crystal & space group & method & remark & energy of formation [eV/atom] \\
\hline
Ta₃HfC₃Si & R3m & SG4 & doubtful: it includes the strain energy of another functional's geometry & -0.68 \\